{"compound": "BaPdS2", "space_group": "Cmcm", "system": "-1% isotropic strain within the (001) plane", "method": "TASK", "remark": "doubtful", "hole mass (harmonic mean over directions) [m_e]": 1.333}
{"compound": "Au2GeSe3", "space_group": "Cm", "method": "GGA-PBEsol", "mean distance from the Au site to its 4 nearest neighbours [Å]": 2.677}
{"compound": "Ti6W5Al", "space_group": "Immm", "system": "+3% uniaxial strain along [100], other dimensions held", "method": "PET-OMat-S (machine-learned potential)", "energy relative to the unstrained cell [meV/atom]": 8.554, "uniaxial stress, positive in tension [GPa]": 5.551}
{"compound": "LaFeO3", "space_group": "Pm-3m", "method": "r²SCAN", "remark": "doubtful", "lowest optical phonon at the zone centre (negative if imaginary) [cm⁻¹]": 71.89}
{"compound": "HfZrTi2Te8", "space_group": "P2/m", "method": "r2SCAN+D3(BJ)", "lattice constant a [Å]": 6.725, "lattice constant b [Å]": 3.884, "lattice constant c [Å]": 26.40, "density [g/cm³]": 6.676, "mean distance to the nearest neighbour [Å]": 2.802, "β of the conventional cell [°]": 90.06}
{"compound": "LaNiO2", "space_group": "P4/mmm", "system": "at 10 GPa", "method": "HSEsol", "theoretical band gap [eV]": 0.00}
{"compound": "W2Co3PtNi2", "space_group": "Pmm2", "system": "uniaxially strained by +1.5% along [001], zero transverse strain", "method": "r²SCAN", "mean distance to the nearest neighbour [Å]": 2.510, "shortest distance from Co to its first shell of neighbours [Å]": 2.476, "longest distance from Co to its first shell of neighbours [Å]": 2.836}
{"compound": "arsenic dioxide", "space_group": "Pmna", "system": "under 6 GPa pressure", "method": "r2SCAN+D3(BJ)", "density of states within about 0.4 eV of the Fermi level [states/eV per atom]": 0.016}
{"compound": "carbon bisulfide", "space_group": "P4_2/mnm", "method": "HSE06+D3", "theoretical band gap [eV]": 4.07}
{"compound": "MnRu4Pb3", "space_group": "I4/mmm", "method": "optB88-vdW", "net moment [μB per atom]": 0.00}
{"compound": "potassium antimony hexafluoride", "space_group": "Fm-3m", "system": "under uniaxial strain of +1.5% in the [001] direction", "method": "GW (G₀W₀@PBE)", "theoretical band gap [eV]": 10.45}
{"compound": "CuBi2PbO6", "space_group": "R3", "method": "MACE-MPA-0 (machine-learned potential)", "volume [Å³ per atom]": 14.6}